DD-r2SCAN gives Ba on Hf's site next to Ta on Hf's site in monoclinic HfO2 (P21/c) (net spin 1 μB at charge -2 and 2 μB at charge -3) (remark: the spin is unsure; the pair isn't bound at some charges) a total mass-weighted distortion ΔQ (-2/-3) of 1.80 amu^½ Å and a ΔR$_{max}$ between charge states -2 and -3 of 0.09 Å.
DFT (r2SCAN) gives B on Si's site next to Si on N's site in β-Si3N4 (P63/m) (on the N site with 3 Si neighbours at a mean 1.73 Å, net spin 1 μB at charge -1 and 0 μB at charge -2, in a metastable form at charge -2) (remark: one charge is never the lowest (negative U); the same atoms are lower as another defect) a total mass-weighted distortion ΔQ (-1/-2) of 1.00 amu^½ Å and a ΔR$_{max}$ between charge states -1 and -2 of 0.14 Å.
HISS predicts that the H interstitial paired with an O vacancy (H$_{i}$–V$_{O}$) in low quartz (silica) (net spin moment: 0 μB for charge +1, 1 μB for charge 0) (remark: one charge is never the lowest (negative U)) has a total mass-weighted distortion ΔQ (+1/0) of 9.87 amu^½ Å and a ΔR$_{max}$ between charge states +1 and 0 of 0.83 Å.
HISS gives an As atom occupying a Ga lattice site (As$_{Ga}$) in beta-gallium oxide (C2/m, No. 12) (on Ga bonded to 4 O at 1.84 Å on average, magnetization 0 μB per cell at charge +2 and 1 μB per cell at charge +1) (remark: one charge is never the lowest (negative U)) a total mass-weighted distortion ΔQ (+2/+1) of 3.16 amu^½ Å and a ΔR$_{max}$ between charge states +2 and +1 of 0.35 Å.
DFT (r2SCAN) predicts that a F atom occupying an O lattice site (F$_{O}$) in HfZrO$_4$ (HZO) (Pc, No. 7) (O site, CN = 1 Hf + 2 Zr, ⟨d⟩ = 2.11 Å, M = 0 μB (q = +1) and 1 μB (q = 0), metastable geometry for q = +1) has a total mass-weighted distortion ΔQ (+1/0) of 1.57 amu^½ Å and a ΔR$_{max}$ between charge states +1 and 0 of 0.15 Å.
HISS gives Mg on Si's site next to interstitial F in 4H-SiC (P63mc) (on the hexagonal site of Si, net spin 0 μB at charge -1 and 1 μB at charge -2, in a metastable form at charge -1) (remark: one charge is never the lowest (negative U)) a total mass-weighted distortion ΔQ (-1/-2) of 8.86 amu^½ Å and a ΔR$_{max}$ between charge states -1 and -2 of 1.86 Å.
HISS gives the H interstitial paired with a Mn atom occupying a Ga lattice site (H$_{i}$–Mn$_{Ga}$) in wurtzite gallium nitride (P6$_3$mc, No. 186) (net spin moment: 4 μB for charge +1, 5 μB for charge 0) a total mass-weighted distortion ΔQ (+1/0) of 1.72 amu^½ Å and a ΔR$_{max}$ between charge states +1 and 0 of 0.19 Å.